Simulation summary

ordered GeSe<sub>0.5</sub>S<sub>0.5</sub>, freestanding sheet; GGA-PBEsol (remark: doubtful: it includes the strain energy of another functional's geometry); mixing energy relative to isostructural GeSe and GeS sheets: 5.236 meV/atom